At the ωB97X-D3(BJ) level, the reactant complex of the gas-phase protolysis MoHCp(CO)3 + HCOOH → MoH(HCOO)(CO)3 + CpH (singlet state) shows a Mo-C distance (bond that the reaction breaks) of 2.30 Å, a Mo-C Mayer bond order (bond that the reaction breaks) of 2.05, a H-O distance (bond that the reaction breaks) of 0.98 Å, a H-O Mayer bond order (bond that the reaction breaks) of 0.91, a Mo-O distance (bond that the reaction forms) of 4.05 Å and a Mo-O Mayer bond order (bond that the reaction forms) of 0.00.

According to r2SCAN meta-GGA, an Y atom occupying a Zr lattice site complexed with H in an interstitial position in ordered Hf0.5Zr0.5O2 (space group Pc, no. 7) (-2 charge state, polar o-phase, Hf and Zr ordered on alternate (001) planes) (remark: such values missed their lab check, which had only other elements) has an initial-state Zr 3d binding-energy shift from the perfect crystal (one atom 2.6 Å from the defect's centre) of -0.28 eV.

According to r2SCAN meta-GGA, a freestanding NW (wire axis ∥ [2-1-10], D = 1.35 nm) of Al3Ir (space group P63/mmc, no. 194) (wire stoichiometry Al30Ir10, 40-atom 1D unit cell, axial current, 300 K, resolved by projection on spheres around the atoms) has a share of the ballistic conductance (on the undercoordinated atoms) of 68.0 %.

At the HSE06 hybrid DFT level, an Al atom occupying a Si lattice site complexed with a B atom occupying a Si lattice site in sinoite (disilicon dinitride oxide) (charge +1, spin 3/2, about C1 symmetry, nucleus: Al with 1 O at 1.67 Å and 3 N at 1.79 to 1.90 Å, part of the defect, 1.89 Å from the atom with the most spin) (remark: the isotropic part lacks core polarization) shows a principal ²⁷Al hyperfine value (smallest in size) of -16.6 MHz, a principal ²⁷Al hyperfine value (middle in size) of -17.2 MHz and a principal ²⁷Al hyperfine value (largest in size) of -17.7 MHz.

According to LAK on r2SCAN geometries, an H atom (neighbours Ga at 1.58 Å (which has 3 O); nearest O at 2.50 and 2.62 Å) at an O vacancy with one H 6.0 Å away (charge -1; as H on metal; the missing O was bonded to 1 In and 2 Ga; the metals nearest to the vacant site are In at 2.0 Å, Zn at 2.3 Å, Ga at 2.5 Å, Ga at 3.0 Å and In at 3.1 Å) in In-Ga-Zn oxide (amorphous, 2:3:1 metal atomic ratio) (remark: such values missed their lab check, which had only other elements; a learned potential made the glass; it may ionize in a larger cell; metals trap two of the electrons, and in HSE06 such forms are almost never as stable as charge +1) has a quadrupole coupling C_Q of ²H of 0.071 MHz and a field-gradient asymmetry η of 0.19.

At the r2SCAN on r2SCAN+rVV10 geometries level, an N atom (in C6H18N3Ti; bonded to 2 C and Ti) of the adsorbed product of the step O-H* + Ti(NMe2)4 → O-Ti(NMe2)3* + HNMe2 on hydroxylated bixbyite Y2O3(111) substrate with 3.1 × 10¹⁴ bridging OH groups/cm² (adsorption density 0.52 nm⁻²) (remark: the product may have lower forms) shows a Bader charge of N (ground state) of -1.27 e, a Bader charge of N (with the core hole, counting its charge) of -1.19 e and an adsorbate's gain of Bader electrons with the core hole (which overstates the charge transfer) of 0.20.

According to RPBE, ordered Y-for-W substitution (1 per 16 W sites) in tungsten (W) (space group Im-3m, no. 229) (uncharged W15Y ordered cell, symmetry Pm-3m, pulled along [100] under uniaxial stress) (remark: not checked against measurements; earlier instabilities weren't tested) has an ideal tensile strength (first peak of the true stress) of 23.9 GPa, an engineering tensile strain at the peak stress of 15 % and a change in the ideal tensile strength from the pure host's of -12.8 %.

At the HSE06 hybrid DFT level, an O vacancy with added H and OH near the interface of Si4O5N2 on Si(001) (at a depth of 0.3 Å in amorphous Si4O5N2 from interface 1) (remark: one site in one model; its depth differs with its charge) shows a net spin moment (charge state 0) of 0.00 μB.

At the ωB97M-V/C-PCM//B3LYP-D4 level, the aqueous cleavage of the Si-O bond of SiH(GeH3)2-OH (a cluster model of SiGe) by water (helped by H3PO4) (3 further explicit waters, etchant at 1 mol/L, associative path) (remark: this method missed its lab check) shows a Gibbs energy of the reactant complex relative to the separated reactants (25 °C) of 22.9 kJ/mol, a Gibbs energy of the first transition state relative to the separated reactants (Si-O forms and 2 H transfers, 25 °C) of 74.8 kJ/mol, a Gibbs energy of the intermediate relative to the separated reactants (adduct, 25 °C) of 71.0 kJ/mol and a Gibbs energy of the product complex relative to the separated reactants (25 °C) of 33.4 kJ/mol.

According to PBEsol ΔSCF on r2SCAN+rVV10 geometries, a surface Ti atom (bonded to 6 Si, and to C of the adsorbate; 0.1 Å above the adsorbate-free surface's top heavy atom) beside reacted Mo(CO)6 (split into C6MoO5 (on Si and Ti) and O (on Si and Ti)) on bare, unpassivated (001) surface of the C54 polymorph of TiSi2 (adsorption density 0.64 nm⁻²) (remark: its lab check passed, but had no case like this; the thin slab distorts; the surface is metastable, as it has a lower form; its calibration, in a metal, may not carry over; other products may be lower) has a core-level Ti 2p3/2 binding energy (from the Fermi level, calibrated to one measured line) of 454.02 eV.

According to r2SCAN meta-GGA, C trapped at a vacancy in Ta (space group P42/mnm) (the lowest of the inequivalent Ta sites, C next to 7 Ta, host Ta displaced off the lattice sites) has a vibrational energy ħω of C in the fixed host (lowest of three modes) of 45 meV, a vibrational energy ħω of C in the fixed host (middle of three modes) of 52 meV and a vibrational energy ħω of C in the fixed host (highest of three modes) of 93 meV.

At the PBE0-D3(BJ)/SMD//B3LYP-D4 level, the aqueous cleavage of the Si-Si bond of SiH-Si at a corner of a ten-atom cage cut from silicon and capped with H, as on a (111) face (a cluster model of silicon) by F⁻ with NH4⁺ (direct mechanism with no adduct intermediate, 3 additional explicit waters, preformed etchant complex at 1 mol/L) (remark: this method missed its lab check; no saddle was found, so a constrained structure stands in for it) shows a Gibbs energy of the first transition state relative to the separated reactants (Si-F forms and Si-Si breaks, 25 °C) of 122.0 kJ/mol.

At the r2SCAN+rVV10 level, the reaction CH3* → CH2* + H* (decomposition of an adsorbed fragment; the group's H moves to a surface Si atom that is two bonds from its site) at the two atoms of one dimer (Si-CH3 and Si-H) on otherwise bare Si0.5Ge0.5(001)-2×1 surface, biaxially strained by −2.0% to match the in-plane lattice of Si (2.36 nm² simulation cell) (remark: one random arrangement of the alloy; the reference surface relaxed to a lower form) shows a H-Si distance at the transition state (a bond that the reaction forms) of 1.64 Å, a C-H distance at the transition state (a bond that the reaction breaks) of 1.73 Å and a lower bound on the transition state's imaginary frequency of 1273 cm-1.

According to TASK on r2SCAN+rVV10 geometries, Br-doped 2H-MoTe2 (P63/mmc) with 1.56% of Te sites substituted (4.1×10²⁰ cm⁻³) (bulk layered host, neutral dopants in periodic supercell geometry, lattice held at undoped r2SCAN+rVV10 values, site sym. 3m, w/o SOC) (remark: the same calculation in HSE06 missed its lab check; another form is close in energy, and other methods may prefer it) has an optical effective mass along c (undoped host with as many electrons in rigid bands) of 1.20 m_e and an optical effective mass perpendicular to c (undoped host with as many electrons in rigid bands) of 0.593 m_e.

At the B3LYP-D4/C-PCM level, the second intermediate in the aqueous cleavage of the Si-N bond of Si(NHSiH3)(NH2)2-NH2 (a cluster model of silicon nitride) by HF with HCl (3 further explicit waters, etchant at 1 mol/L, its parts already together, associative path; at this point: adduct) shows a Si-N distance (bond to the leaving group) of 1.696 Å, a Si-O distance (new bond) of 1.867 Å and an angle between the new bond and the bond to the leaving group of 90 degrees.

According to transition-state theory with Eckart tunneling on CCSD(T)//ωB97X-D3(BJ), the gas-phase reaction BBr(OCH3)2 + CH3OH → B(OCH3)3 + HBr (remark: the same calculation in ωB97M-V missed its lab check on rates; overstated, as the saddle lies below the reactants; its basis overbinds saddles with such heavy atoms, so the barrier is probably too low) has a log10 of the rate constant in cm³ molecule⁻¹ s⁻¹ (100 °C, high-pressure limit) of -16.5, a log10 of the rate constant in cm³ molecule⁻¹ s⁻¹ (200 °C, high-pressure limit) of -16.2, a log10 of the rate constant in cm³ molecule⁻¹ s⁻¹ (300 °C, high-pressure limit) of -15.9 and a log10 of the rate constant in cm³ molecule⁻¹ s⁻¹ (400 °C, high-pressure limit) of -15.8.